DFT results

1. monoclinic Si₆CSn₃Ge₂ [#5]: PBEsol enthalpy of formation 0.24 eV atom⁻¹
2. hexagonal HfZrGe [#189]: r2SCAN enthalpy of formation -0.68 eV atom⁻¹
3. tetragonal Ba₈Mg [#139]: PET-MAD-S 1.6 (machine-learned potential) enthalpy of formation 0.02 eV atom⁻¹
4. tetragonal Sc₁₀HfZrAg₈ [#139]: BEEF-vdW (remark: doubtful: it includes the strain energy of another functional's geometry) enthalpy of formation -0.17 eV atom⁻¹
5. orthorhombic SrY₂Te₄ [#63]: HSE06 enthalpy of formation -1.75 eV atom⁻¹
6. orthorhombic Sc₂ZnN [#63]: r2SCAN enthalpy of formation -1.26 eV atom⁻¹
7. orthorhombic Au₄ZnGe [#70]: PET-OMat-S (machine-learned potential) (remark: doubtful: it relaxed to a cell whose proportions differ from the given one's by over 8%) enthalpy of formation -0.04 eV atom⁻¹
8. trigonal HfTaS₂Te₂ [#156]: LDA (remark: doubtful: it includes the strain energy of another functional's geometry) enthalpy of formation -0.96 eV atom⁻¹
9. monoclinic La₄Te₂SeS [#10]: PET-OMAD-S (machine-learned potential) enthalpy of formation -1.71 eV atom⁻¹
10. tetragonal TaTi₅In₂ [#139]: r2SCAN enthalpy of formation -0.16 eV atom⁻¹
11. Zr5Te6 [P-3m1]: WC (remark: doubtful: it includes the strain energy of another functional's geometry) enthalpy of formation -0.96 eV atom⁻¹
12. orthorhombic Sc₆FeCoAg₄ [#38]: PBEsol enthalpy of formation -0.27 eV atom⁻¹
13. monoclinic Bi₂In₂Sb₂Te₉ [#12]: SOGGA (remark: doubtful: it includes the strain energy of another functional's geometry) enthalpy of formation -0.17 eV atom⁻¹
14. tetragonal Zn₃SSe₂ [#119]: r2SCAN+D4 (remark: doubtful: it includes the strain energy of another functional's geometry) enthalpy of formation -0.90 eV atom⁻¹
15. rhombohedral CaZn [#166]: r2SCAN enthalpy of formation -0.22 eV atom⁻¹
16. monoclinic Nb₂Ta₂VAl [#12]: HSE06 (remark: doubtful: it includes the strain energy of another functional's geometry) enthalpy of formation -0.05 eV atom⁻¹